crystal & symmetry & system & method & remark & surface formation energy [J/m^2] \\
\hline
La3Co2Ge4 & C2/m & (010) surface, 6.2 Å film & SevenNet-0 (machine-learned potential) & - & 0.94 \\
CdHgZnSe3 & Cm & (010) surface, 6.3 Å film & optB86b-vdW & doubtful: it includes the strain energy of another functional's geometry & 0.42 \\
Ti$_{3}$VC$_{2}$N$_{2}$(010) surface & Cm & 7.4 Å film & HISS & doubtful: it includes the strain energy of another functional's geometry & 3.27 \\
Ru2CoNi & P-6m2 & (11-20) surface, 7.8 Å film & DFT-LDA & doubtful: it includes the strain energy of another functional's geometry & 3.38 \\